rhombohedral MgHg2Sn2Se5 in R3m, rhombohedral | GGA-PBEsol (remark: without LO-TO splitting) | top zone-centre optical mode 224 cm⁻¹